DFT results

MACE-MPA-0 (machine-learned potential) run on tetragonal AuInSb (I4mm) (remark: without LO-TO splitting) finished: highest-frequency Γ mode without LO–TO splitting = 93 cm-1